unsupported (010) nanosheet comprising 6 cationic layers of orthorhombic Pca21-Hf₀.₅Zr₀.₅O₂, polar axis c, Hf and Zr in alternate planes, 2×1 cell, bare, doped with 1 Ge for Hf per 53 Å² cell, dopants in the outermost cation layer by one-shot HSE06 on r2SCAN+rVV10 orbitals and geometries (remark: not checked against measurements) => energy of solution of germanium from rutile GeO₂, forming monoclinic HfO₂ -0.399 eV per Ge